Relaxed structures from a DFT study of Al on Si's site in a stack of amorphous HfO2 and amorphous SiO2 between TiN(001) electrodes with 1.7 more O per nm²

They can include metastable forms and reference structures, such as a clean host or a free molecule. Learned potentials proposed many of the starting structures, and made any amorphous part.

A periodic cell (AlHf35N65O122Si23Ti65), relaxed in HSE06:
311
Lattice="10.79 0 0 0 10.79 0 -0.2897 2.055 31.5144" pbc="T T T"
N 10.558 1.138 0.036
N 1.423 3.579 0.035
N 6.371 0.292 0.069
N 3.913 1.943 0.067
N 8.053 2.76 0.138
N 5.532 4.429 0.053
N 9.693 5.289 0.119
N 7.185 6.86 0.132
N 0.557 7.729 0.052
N 4.664 8.553 0.104
N 8.861 9.414 0.064
N 2.246 10.238 0.093
Ti 4.316 10.622 0.113
Ti 5.947 2.305 0.209
Ti 3.469 4.038 0.178
Ti 1.033 5.707 0.181
Ti 5.061 6.501 0.182
Ti 2.633 8.125 0.181
N 8.464 0.694 2.121
Ti 10.559 1.086 2.11
N 1.806 1.522 2.103
Ti 3.851 1.913 2.141
Ti 8.115 2.753 2.129
N 10.123 3.182 2.091
N 3.472 4.002 2.14
N 7.628 4.818 2.119
N 0.968 5.667 2.128
Ti 3.057 6.07 2.107
N 5.139 6.503 2.142
Ti 7.24 6.91 2.127
N 9.284 7.34 2.105
N 2.624 8.169 2.13
N 6.802 8.994 2.091
N 0.142 9.828 2.075
Ti 2.199 10.304 2.143
N 4.313 10.647 2.134
Ti 6.405 0.293 2.166
N 5.974 2.347 2.151
Ti 1.356 3.512 2.168
Ti 5.617 4.433 2.195
Ti 9.628 5.265 2.151
Ti 0.507 7.799 2.181
Ti 4.761 8.587 2.187
Ti 8.851 9.402 2.157
N 10.532 1.114 4.236
Ti 5.962 2.299 4.191
N 8.046 2.768 4.238
N 1.399 3.589 4.222
Ti 3.464 4.036 4.222
N 5.544 4.424 4.242
N 9.697 5.245 4.221
Ti 1.029 5.701 4.205
Ti 5.087 6.521 4.216
N 7.219 6.909 4.239
N 0.556 7.755 4.215
N 4.726 8.578 4.241
Ti 6.837 9.031 4.205
N 8.88 9.408 4.223
Ti 0.124 9.815 4.238
N 2.226 10.247 4.249
N 6.393 11.049 4.245
Ti 8.412 0.721 4.332
Ti 1.849 1.519 4.314
N 3.877 1.936 4.259
Ti 10.115 3.19 4.286
Ti 7.609 4.795 4.295
N 3.066 6.091 4.253
Ti 9.316 7.295 4.301
Ti 2.61 8.134 4.25
Ti 4.351 10.654 4.263
Ti 10.574 1.081 6.349
N 5.967 2.339 6.335
Ti 1.351 3.568 6.3
N 3.467 4.02 6.307
Ti 5.586 4.455 6.281
Ti 9.659 5.271 6.281
N 0.984 5.684 6.337
N 5.143 6.5 6.304
Ti 0.582 7.783 6.266
N 2.663 8.169 6.327
Ti 4.776 8.554 6.291
Ti 8.862 9.372 6.295
Ti 6.382 11.037 6.322
N 8.464 0.68 6.36
N 1.81 1.536 6.362
Ti 3.851 1.968 6.405
Ti 8.044 2.775 6.372
N 10.098 3.179 6.388
N 7.629 4.837 6.372
Ti 3.131 6.076 6.403
Ti 7.171 6.9 6.378
N 9.289 7.323 6.382
N 6.819 8.994 6.39
N 0.154 9.818 6.382
Ti 2.228 10.279 6.356
N 4.309 10.647 6.352
Ti 3.459 4.061 8.343
N 5.529 4.43 8.335
Ti 4.418 10.58 8.33
Ti 8.389 0.689 8.393
Ti 1.787 1.571 8.389
Ti 5.941 2.33 8.403
Ti 10.129 3.276 8.406
N 1.367 3.635 8.406
Ti 7.6 4.738 8.426
N 9.706 5.238 8.386
Ti 0.958 5.716 8.399
Ti 5.16 6.54 8.369
Ti 9.37 7.272 8.435
N 0.582 7.766 8.399
Ti 2.627 8.161 8.366
N 4.793 8.593 8.355
N 8.902 9.394 8.377
Ti 0.077 9.745 8.439
N 6.382 11.047 8.449
N 10.552 1.103 8.514
N 3.873 1.934 8.501
N 3.079 6.107 8.503
N 7.235 6.906 8.52
N 8.034 2.755 8.577
Ti 6.874 9.071 8.61
N 2.283 10.242 8.613
O 2.933 8.108 10.333
O 8.503 0.701 10.426
O 5.868 2.462 10.402
O 7.582 4.752 10.447
O 0.228 9.895 10.402
O 1.694 1.914 10.513
O 3.143 4.057 10.522
O 1.048 5.845 10.506
O 5.21 6.475 10.477
O 9.237 7.107 10.489
O 10.109 3.065 10.631
O 7.141 8.905 10.555
Hf 3.864 2.11 10.656
Hf 3.276 6.154 10.679
Hf 7.199 6.754 10.748
Hf 10.605 1.016 10.982
Hf 7.776 2.743 10.954
Hf 2.195 9.819 11.001
O 3.966 10.868 11.168
Hf 1.048 3.974 11.36
Hf 10.547 7.132 11.965
Hf 7.911 10.194 12.043
O 1.474 8.237 12.294
O 1.31 11.124 12.41
O 6.858 1.198 12.48
O 9.43 1.099 12.608
O 4.04 2.228 12.645
O 10.558 5.118 12.594
O 2.681 5.592 12.592
O 9.36 8.824 12.678
O 7.111 6.652 12.831
O 7.983 3.508 12.855
O 6.122 9.561 12.936
Hf 4.955 11.279 13.242
O 1.521 3.148 13.271
O 5.17 4.534 13.26
O 4.167 7.714 13.808
Hf 3.435 3.996 13.939
Hf 2.273 7.247 13.86
Hf 6.945 4.834 13.973
Hf 8.201 1.831 14.099
O -0.075 7.173 14.065
Hf 6.091 7.916 14.139
Hf 1.804 1.114 14.205
O 3.321 10.451 14.26
O 8.234 10.452 14.329
Hf 10.61 4.693 14.6
Hf 9.82 8.987 14.711
O 9.946 2.814 14.819
O 3.486 2.156 14.922
O 0.216 10.719 14.923
O 1.809 5.516 14.991
O 5.931 11.691 14.977
O 8.74 5.401 15.118
O 6.162 6.217 15.32
O 6.907 3.295 15.41
O 7.992 8.197 15.44
O 1.828 8.455 15.468
O 5.517 9.137 15.753
O 4.204 4.243 15.858
O 8.347 1.394 16.131
O 1.359 1.945 16.238
Hf 3.583 9.33 16.179
Hf 7.171 10.358 16.189
Hf 4.892 2.244 16.346
O 3.511 7.055 16.502
Hf 10.35 11.864 16.52
O 10.299 7.83 16.604
O -0.047 5.281 16.696
Hf 8.592 6.619 16.761
Hf 1.433 6.78 16.794
Hf 5.013 5.745 16.904
O 9.214 10.082 16.916
O 3.555 11.2 16.892
Hf 7.856 3.005 17.364
O 6.348 11.891 17.486
O 9.836 2.671 17.739
O 6.021 3.969 17.726
O 6.734 6.835 17.724
O 0.623 10.931 18.049
Hf 2.212 1.542 18.066
O 6.876 9.517 18.132
O 3.977 2.618 18.228
O 8.603 4.889 18.153
O 1.4 8.345 18.227
O 4.006 9.064 18.448
Hf 10.25 9.097 18.359
Hf -0.007 4.284 18.53
O 1.621 5.686 18.559
O 4.44 6.327 18.77
O 9.129 7.417 18.881
O 1.367 3.035 19.045
Hf 5.701 8.007 19.027
O 7.485 2.268 19.256
Hf 7.027 11.069 19.376
Hf 5.556 3.219 19.52
Hf 2.43 9.162 19.723
O 8.969 10.4 19.916
O 2.707 11.292 19.926
Hf 8.261 5.915 20.047
Hf 2.898 5.766 20.109
O 5.286 12.028 20.154
O 0.378 9.29 20.351
O 6.94 4.408 20.474
O 10.075 4.782 20.472
O 6.376 6.884 20.536
O 6.262 9.504 20.612
O 4.444 4.562 20.659
O 3.035 7.63 20.716
Si 3.9 11.689 20.946
Si 9.989 10.072 21.166
Al 5.846 5.437 21.416
O 1.623 5.149 21.504
O 4.125 10.279 21.714
O 3.734 2.155 21.946
Si 0.195 4.557 21.885
O -0.173 11.337 21.907
O 8.266 6.15 22.007
Si 5.68 9.86 22.079
O 0.285 2.996 22.283
O 9.277 9.126 22.27
O 6.517 11.166 22.569
Si 0.411 1.579 23.002
O 5.634 5.244 23.079
O 10.302 5.232 23.183
O 5.626 8.764 23.252
O 1.948 11.995 23.37
Si 3.361 1.95 23.547
Si 8.843 5.883 23.476
O 6.539 2.824 23.58
O 0.611 8.453 23.627
Si 9.785 8.656 23.752
Si 6.204 12.077 23.901
O 3.16 9.187 24.044
Si 6.372 4.348 24.169
O 9.047 7.311 24.209
O 4.597 11.882 24.159
O 7.87 4.95 24.384
O 10.445 12.186 24.416
O 3.222 3.242 24.494
Si 4.596 8.583 24.492
Si 1.729 8.871 24.725
O 4.325 7.033 24.842
O 9.521 9.796 24.861
O 7.061 11.497 25.102
O 1.22 10.212 25.448
Si 10.548 10.914 25.44
O 5.443 4.233 25.509
Si 3.875 3.936 25.829
O 1.938 7.659 25.783
O 5.106 9.229 25.89
O 2.992 5.253 26.135
Si 3.284 6.81 26.082
Si 7.158 11.596 26.72
O 10.26 11.363 26.934
O 7.877 2.214 27.023
O 3.726 3.12 27.203
O 7.875 10.228 27.208
O 5.635 11.746 27.257
O 3.981 7.41 27.426
Si 4.909 8.748 27.45
O 8.238 4.819 27.648
O 8.682 7.511 27.665
O 1.697 12.411 27.704
O 10.187 3 27.876
Si 8.591 3.273 28.023
Si 7.901 8.89 28.146
Si 0.112 12.348 28.053
O 6.316 8.475 28.154
O 4.17 9.906 28.33
Si 2.817 2.54 28.413
Si 8.548 6.136 28.574
Si 4.998 11.283 28.665
O 3.925 12.4 29.261
O 2.072 3.508 29.445
O 8.099 2.933 29.521
O 9.801 5.666 29.509
O 8.647 9.283 29.524
O -0.105 11.789 29.534
O 7.342 6.513 29.596
O 6.222 11.053 29.647
Ti 8.141 2.781 31.323
Ti 1.641 3.588 31.293
Ti 9.894 5.28 31.316
Ti 8.971 9.336 31.31
Ti 7.258 6.834 31.384
Ti -0.182 11.851 31.365
N 2.767 8.142 31.467
Ti 6.522 11.116 31.484

A periodic cell (Hf35N65O122Si24Ti65), relaxed in HSE06:
311
Lattice="10.79 0 0 0 10.79 0 -0.2897 2.055 31.5144" pbc="T T T"
N 10.544 1.159 0.037
N 1.408 3.606 0.035
N 5.518 4.453 0.047
N 6.356 0.321 0.07
N 3.898 1.969 0.061
N 8.038 2.789 0.137
N 9.677 5.311 0.116
N 7.168 6.887 0.124
N 0.545 7.754 0.051
N 4.65 8.58 0.087
N 8.85 9.445 0.065
N 2.232 10.265 0.092
Ti 4.303 10.65 0.111
Ti 5.93 2.335 0.206
Ti 3.452 4.063 0.173
Ti 1.016 5.725 0.175
Ti 5.051 6.527 0.177
Ti 2.616 8.149 0.175
N 8.446 0.72 2.117
Ti 10.539 1.114 2.113
N 1.79 1.546 2.099
Ti 3.84 1.934 2.135
N 5.956 2.37 2.147
Ti 8.088 2.777 2.122
N 10.105 3.205 2.087
N 3.455 4.025 2.133
N 7.61 4.843 2.114
N 0.952 5.69 2.121
Ti 3.04 6.096 2.102
N 5.121 6.526 2.132
Ti 7.219 6.934 2.12
N 9.266 7.363 2.096
N 2.607 8.192 2.122
N 6.787 9.018 2.091
N 0.125 9.851 2.074
Ti 2.178 10.323 2.138
N 4.295 10.672 2.129
Ti 6.39 0.318 2.164
Ti 1.34 3.538 2.164
Ti 5.602 4.456 2.19
Ti 9.611 5.281 2.154
Ti 0.494 7.823 2.175
Ti 4.739 8.615 2.179
Ti 8.836 9.424 2.153
N 6.371 0.281 4.238
N 10.513 1.134 4.231
Ti 5.939 2.321 4.186
N 8.026 2.789 4.239
N 1.376 3.607 4.215
Ti 3.438 4.051 4.216
N 5.525 4.444 4.235
N 9.677 5.268 4.213
Ti 1.008 5.71 4.204
N 3.046 6.109 4.245
Ti 5.071 6.537 4.191
N 7.197 6.928 4.231
N 0.539 7.777 4.206
Ti 2.596 8.156 4.234
N 4.705 8.597 4.233
Ti 6.809 9.047 4.211
N 8.86 9.429 4.214
N 2.205 10.27 4.24
Ti 8.394 0.734 4.321
Ti 1.83 1.549 4.306
N 3.855 1.957 4.256
Ti 10.096 3.208 4.283
Ti 7.593 4.826 4.291
Ti 9.292 7.322 4.282
Ti 0.11 9.846 4.251
Ti 4.323 10.678 4.255
Ti 10.53 1.097 6.335
N 5.942 2.358 6.324
Ti 1.331 3.592 6.294
N 3.444 4.038 6.298
Ti 5.56 4.469 6.27
Ti 9.635 5.283 6.264
N 0.962 5.699 6.324
N 5.122 6.52 6.288
Ti 0.564 7.797 6.257
N 2.641 8.186 6.311
Ti 4.741 8.573 6.276
Ti 8.856 9.395 6.283
N 4.291 10.665 6.341
Ti 6.367 11.056 6.314
N 8.436 0.701 6.355
N 1.787 1.552 6.356
Ti 3.849 1.986 6.412
Ti 8.003 2.801 6.392
N 10.072 3.197 6.379
N 7.603 4.855 6.357
Ti 3.113 6.101 6.39
Ti 7.145 6.91 6.38
N 9.267 7.339 6.369
N 6.797 9.011 6.382
N 0.131 9.836 6.37
Ti 2.203 10.285 6.355
Ti 3.438 4.06 8.33
N 5.504 4.447 8.332
Ti 2.615 8.172 8.347
N 4.762 8.604 8.338
Ti 4.395 10.596 8.316
Ti 8.36 0.688 8.388
Ti 1.758 1.595 8.381
Ti 5.904 2.345 8.394
Ti 10.1 3.287 8.384
N 1.339 3.648 8.418
Ti 7.575 4.78 8.405
N 9.681 5.256 8.374
Ti 0.924 5.727 8.37
Ti 5.139 6.553 8.355
Ti 9.345 7.295 8.416
N 0.563 7.778 8.389
N 8.876 9.407 8.368
Ti 0.056 9.755 8.412
N 6.352 11.066 8.443
N 10.525 1.116 8.517
N 3.838 1.942 8.502
N 3.051 6.116 8.465
N 7.213 6.923 8.517
Ti 6.843 9.077 8.536
N 8.005 2.772 8.585
N 2.261 10.257 8.638
O 2.93 8.116 10.331
O 8.461 0.71 10.423
O 5.824 2.478 10.437
O 0.183 9.885 10.393
O 1.656 1.927 10.508
O 3.119 4.049 10.532
O 7.56 4.785 10.462
O 1.032 5.846 10.495
O 5.186 6.49 10.475
O 9.21 7.119 10.474
Hf 3.836 2.105 10.639
O 10.072 3.064 10.626
Hf 3.256 6.155 10.607
O 7.107 8.924 10.564
Hf 7.16 6.801 10.711
Hf 10.572 0.998 10.941
Hf 7.75 2.795 10.865
Hf 2.173 9.83 10.932
O 3.966 10.857 11.2
Hf 1.01 3.962 11.28
Hf 10.508 7.125 11.937
Hf 7.879 10.177 12.016
O 1.429 8.228 12.251
O 1.323 11.127 12.376
O 6.806 1.155 12.516
O 9.425 0.997 12.591
O 10.59 5.121 12.577
O 2.824 5.652 12.578
O 3.879 2.162 12.682
O 9.31 8.801 12.677
O 8.039 3.462 12.827
O 7.047 6.65 12.851
O 6.055 9.496 12.972
O 5.238 4.419 13.212
Hf 4.954 11.261 13.208
O 1.49 3.213 13.288
Hf 2.189 7.194 13.799
Hf 3.45 4.014 13.877
Hf 6.997 4.809 13.895
Hf 1.827 1.135 14.148
Hf 8.259 1.784 14.057
O -0.094 7.167 14.057
O 4.091 7.724 14.196
Hf 6.105 7.914 14.207
O 8.193 10.432 14.32
O 3.314 10.463 14.341
Hf -0.075 4.529 14.556
Hf 9.815 8.968 14.683
O 10.047 2.657 14.755
O 0.253 10.656 14.821
O 1.87 5.503 14.923
O 3.52 2.211 15.003
O 5.874 11.661 15.018
O 8.813 5.272 15.091
O 6.954 3.261 15.354
O 6.35 6.155 15.438
O 7.944 8.167 15.369
O 1.702 8.305 15.457
O 4.309 4.391 15.726
O 5.558 9.121 15.865
Hf 3.515 9.129 15.98
O 8.383 1.357 16.114
O 1.45 1.73 16.209
Hf 5.103 2.46 16.183
Hf 7.175 10.394 16.2
Hf 10.378 11.747 16.457
O 0.218 4.913 16.607
Hf 8.267 6.496 16.584
O 9.329 9.922 16.707
Hf 1.276 6.696 16.806
O 10.062 7.475 16.816
O 3.427 7.126 16.856
Hf 4.906 5.798 16.977
Hf 7.931 2.951 17.401
O 6.437 1.241 17.51
O 3.022 10.323 17.461
O 9.913 2.618 17.63
O 6.074 3.965 17.659
O 4 2.361 17.936
O 6.559 6.746 17.884
Hf 2.178 1.401 18.059
O 8.675 4.934 18.109
O 1.23 8.337 18.124
O 0.451 10.955 18.123
O 7.149 9.728 18.183
Hf 10.125 9.043 18.417
Hf 0.032 4.175 18.5
O 3.985 5.072 18.629
O 1.309 5.802 18.688
O 1.486 3.003 19.035
O 4.458 8.762 18.963
O 8.721 7.584 19.25
O 7.797 2.365 19.296
Hf 5.095 3.498 19.324
Hf 6.25 8.235 19.255
Hf 2.516 9.2 19.393
Hf 7.118 11.347 19.445
O 9.042 10.52 19.938
O 2.771 11.271 19.971
O 5.287 1.471 20.121
Hf 8.293 5.796 20.056
Hf 2.677 5.767 20.169
O 0.395 9.277 20.274
O 6.682 4.465 20.454
O 10.011 4.691 20.484
O 2.75 7.62 20.544
O 6.053 6.838 20.725
O 6.583 9.663 20.767
O 4.316 4.721 20.991
Si 3.974 11.73 20.955
Si 10.078 10.091 21.138
Si 5.725 5.415 21.425
O 1.535 5.069 21.58
O 4.334 10.38 21.749
O 3.705 2.196 21.944
Si 0.102 4.488 21.919
O 0.008 11.263 21.947
O 8.238 6.114 21.99
Si 5.859 9.998 22.169
O 0.179 2.937 22.288
O 9.322 9.175 22.251
O 6.641 11.344 22.622
Si 0.436 1.559 23.044
O 5.756 5.327 23.014
O 10.239 5.193 23.208
O 5.754 8.908 23.346
Si 8.832 5.94 23.476
O 1.973 12.091 23.479
Si 3.389 2.035 23.555
O 6.592 2.947 23.65
O 0.663 8.512 23.611
Si 9.837 8.714 23.724
O 3.217 9.274 24.033
Si 6.256 12.197 23.956
Si 6.405 4.452 24.218
O 9.087 7.368 24.156
O 4.646 12.003 24.174
O 10.42 12.191 24.428
O 3.266 3.36 24.462
O 7.859 5.096 24.462
Si 4.651 8.686 24.516
Si 1.778 8.952 24.702
O 4.38 7.123 24.841
O 9.547 9.803 24.876
O 7.089 11.57 25.143
O 1.245 10.271 25.445
O 5.424 4.393 25.504
Si -0.235 10.933 25.461
Si 3.864 4.032 25.827
O 1.984 7.747 25.764
O 5.112 9.314 25.933
O 2.984 5.346 26.121
Si 3.319 6.895 26.073
Si 7.165 11.646 26.76
O 7.882 2.265 27.049
O 10.27 11.387 26.952
O 3.717 3.197 27.187
O 7.877 10.272 27.227
O 5.633 11.803 27.268
O 4 7.466 27.434
Si 4.915 8.811 27.483
O 8.244 4.861 27.646
O 8.678 7.553 27.668
O 1.706 12.462 27.695
O 10.197 3.04 27.878
Si 8.605 3.322 28.041
Si 0.124 12.387 28.058
O 6.318 8.529 28.186
Si 7.906 8.932 28.165
Si 2.816 2.603 28.406
O 4.166 9.963 28.359
Si 8.547 6.177 28.577
Si 4.997 11.342 28.678
O 3.928 12.47 29.255
O 2.06 3.56 29.438
O 8.105 2.979 29.532
O 9.797 5.7 29.509
O 8.657 9.319 29.536
O -0.095 11.826 29.534
O 7.334 6.546 29.592
O 6.23 11.109 29.645
Ti 8.129 2.806 31.333
Ti 1.626 3.62 31.295
Ti 9.876 5.308 31.32
Ti 8.964 9.362 31.328
Ti 7.249 6.864 31.381
Ti -0.197 11.887 31.363
N 2.751 8.166 31.461
Ti 6.507 11.139 31.486
